Simulation summary

rigid-ion Morse (force field) predicts that ZrGeO4 [P4/nbm, no. 125] (+2% equibiaxial strain in (001)) has an energy relative to the unstrained cell of 13.09 meV/atom and a mean in-plane stress, positive in tension of 9.684 GPa.